Task: estimate the HISS result for oxygen vacancy (V_O) in low-density amorphous InGaZnO4 (ρ = 5.53 g/cm³) (168-atom supercell, sample 3, E_F at the CBM, referenced to ½O2) (remark: a learned potential made the glass; not checked against measurements).
Answer: E_form (q = +2, most stable site) 3.68 eV and E_form (q = 0, most stable site) 2.86 eV

Task: estimate the r²SCAN+rVV10 result for atomic Cl adsorbed on Si0.5Ge0.5(100)-(2×1), with one H on each dimer atom (coverage of 0.82 nm⁻²) (remark: not checked against measurements; one random arrangement of the alloy; a bond of the surface opens).
Answer: binding energy to the surface (negative if bound) -2.25 eV and adsorption energy relative to ½ Cl2 -0.94 eV

Task: estimate the ωB97M-V//ωB97X-D3(BJ) result for gaseous TiCl(OH)⁻ (anion of: chloro(hydroxo)titanium).
Answer: spin multiplicity of the lowest electronic state 2

Q: What does PBEsol + transition-state theory with r²SCAN vibrations give for TiSi2 (space group #63) (off-stoichiometric, +0.2 at.% Si) (remark: the same calculation in r2SCAN missed its lab check on diffusion in compounds; leaves out a mechanism that could be faster; a lower path may exist)?
A: The activation energy for net-transport (not tracer) diffusion of Si along the a axis at 300 °C is 2.25 eV, the log10 of the mass-transport (non-tracer) diffusion coefficient of Si along the a axis in cm²/s at 100 °C is -30.5, the log10 of the mass-transport (non-tracer) diffusion coefficient of Si along the a axis in cm²/s at 300 °C is -19.9 and the log10 of the mass-transport (non-tracer) diffusion coefficient of Si along the a axis in cm²/s at 400 °C is -17.0.

Task: estimate the HSE06 result for the Cu_i–B_Si complex in α-quartz SiO2 (space group #154) (charge +1, spin 1/2, about C1 symmetry, nucleus: O with 1 B at 1.59 Å, 1 Si at 1.65 Å and 1 Cu at 1.84 Å, 1.84 Å from the atom with the most spin).
Answer: spin-up minus spin-down p occupation in the atom's PAW sphere 0.071 electrons

Q: What does LAK give for Ni2CaSi2 (space group #139) (DFT-r2SCAN optimised crystal structure)?
A: The v_F (Fermi-surface average) is 5.74 ×10⁵ m/s.

Task: estimate the LAK on r²SCAN geometries result for an In atom (bonded to 6 O; 2.79 Å from the defect) at interstitial H (charge -1; as a hydroxyl; nearest metals Ga at 2.4 Å, Zn at 2.6 Å, In at 2.8 Å, In at 2.9 Å and Ga at 3.2 Å) in amorphous oxide with a metal composition of In:Ga:Zn = 1:4:1 (remark: such values missed their lab check, which had only other elements; a learned potential made the glass; metals trap two of the electrons, and in HSE06 such forms are almost never as stable as charge +1; the sign means little, as η is near 1).
Answer: C_Q (e²qQ/h) of ¹¹⁵In 126 MHz

Task: estimate the r2SCAN result for interstitially segregated O at the Σ3 (111)[1-10] STGB in bcc W (GB coverage: 1 O/(0.17 nm²), loading: tension along the GB normal, T: 0 K, lateral lattice: fixed, bicrystal: 30 sites, min. width: 4.5 Å, GB spacing: 14 Å) (remark: not checked against measurements; usually a few % past an instability).
Answer: σ_ideal (peak normal tensile stress) 19.7 GPa

Task: estimate the r2SCAN result for ZnO (P63mc) with Zr on 2.78% of the Zn sites (1.2×10²¹ cm⁻³) (periodic array of neutral dopants, at the undoped r2SCAN lattice, site symmetry 3m) (remark: not checked against measurements).
Answer: mean bond distance between the zirconium atom and its first neighbours 1.983 Å, shortest Zr nearest-neighbor distance 1.980 Å, max. Zr NN distance 1.991 Å, displacement of the Zr atom from its ideal lattice site 0.08 Å and average nearest-neighbor distance of the replaced atom in the undoped crystal 1.973 Å

Q: What does HSE06 (partly with r²SCAN force constants) + T-matrix and Boltzmann transport give for Au_Ge in diamond-cubic Ge (q = -1, n_def = 1 × 10²⁰ cm⁻³, no scattering by free carriers) (remark: the same calculation in r2SCAN missed its lab check on dopants that give free carriers; rough, as its electronic state depends on the k-points; the force constants are rough)?
A: The lattice thermal conductivity (LTC) at T = 200 K is 30.0 W/m-K, the lattice thermal conductivity (LTC) at T = 400 K is 19.6 W/m-K and the lattice thermal conductivity (LTC) at T = 600 K is 14.9 W/m-K.

Task: estimate the PBEsol ΔSCF on r²SCAN+rVV10 geometries result for a C atom (in C6H18HfN3; bonded to 3 H and N; C-N 1.45 Å) of the adsorbed product of the step Hf(NMe2)4 → Hf(NMe2)3* + NMe2* on clean Rh(111) surface (surface coverage 1.01 nm⁻²) (remark: its lab check passed, but had no case like this; the product may have lower forms; the hole is probably overscreened in this small cell).
Answer: carbon 1s electron binding energy below the Fermi level after calibration against a single experimental peak 285.52 eV

Task: estimate the harmonic transition-state theory on r²SCAN+rVV10//rev-vdW-DF2 result for the reaction of adsorbed H2O with adsorbed Cl to give adsorbed HCl and adsorbed OH on Al-terminated γ-TiAl(110) (remark: the same calculation in rev-vdW-DF2 missed its lab check on barriers; a lower minimum lies just before the saddle; the slab's lower magnetic state isn't used).
Answer: log10 of the site-normalized forward rate constant in s⁻¹ at unit coverages, 200 °C 6.1, log10 of the site-normalized forward rate constant in s⁻¹ at unit coverages, 300 °C 7.0 and log10 of the site-normalized forward rate constant in s⁻¹ at unit coverages, 400 °C 7.6